{"formula": "rhenium diffusion along the (112̄1)[11̄00] symmetric tilt grain boundary in hexagonal close-packed ruthenium", "xc": "RPBE", "remark": "the same calculation in r2SCAN missed its lab check", "energy of the substitutional Re above the most stable state of Re there [eV]": 0.00, "energy of the pair of substitutional Re and a vacancy on Ru sites above the most stable state of Re there [eV]": 1.77}